First-principles data

PBEsol predicts that orthorhombic ordered Si0.5Ge0.5 (#69) (-0.5% biaxial strain in the (001) plane) has an E_strained − E_unstrained of 0.471 meV per atom and an average in-plane stress (σ_xx + σ_yy)/2 (tensile > 0) of -0.648 GPa.
r2SCAN predicts that rhombohedral aluminum carbide (#166) (+2% biaxial strain in the (10-10) plane) has an E_strained − E_unstrained of 10.38 meV per atom and an average in-plane stress (σ_xx + σ_yy)/2 (tensile > 0) of 7.101 GPa.
MACE-MPA-0 (machine-learned potential) gives tetragonal TiAu4 (#87) (+1.5% uniaxial strain along [100], other dimensions held) an E_strained − E_unstrained of 2.107 meV per atom and a uniaxial stress (tension positive) of 2.515 GPa.
r2SCAN+SOC gives tetragonal Cs5AgCl4 (#139) (-0.8% uniaxial strain along [001]) an E_strained − E_unstrained of 0.258 meV per atom and a uniaxial stress (tension positive) of -0.235 GPa.